When TS2 of the aqueous Si(NH$_2$)$_3$-NHBH$_2$ + H2O reaction (Si–N cleavage, cluster model of SiBN) (3 further explicit waters, in pure water, associative path; at this point: Si-O forms and H transfer) is calculated with B3LYP-D4/C-PCM, the r(Si–N_leaving) is 1.797 Å, the magnitude of the imaginary vibrational frequency is 160 1/cm, the Si-O distance (forming bond) is 2.687 Å and the angle of the bond being formed to the leaving-group bond is 80 degrees.
When the second transition state in the aqueous cleavage of the Si-N bond of Si(NH2)3-NH2 (a cluster model of silicon nitride) by HF with HCl (3 further explicit waters, etchant at 1 mol/L, its parts already together, associative path; at this point: Si-N breaks) is calculated with B3LYP-D4/C-PCM, the r(Si–N_leaving) is 3.036 Å and the magnitude of the imaginary vibrational frequency is 116 1/cm.